{"formula": "tetragonal Re2IrRhCu2S8", "sg": "No. 82", "xc": "HSE06", "computed energy gap [eV]": 1.37}
{"formula": "Sr3CaRu2H12", "sg": "P-4m2", "xc": "HSE06", "computed energy gap [eV]": 3.68}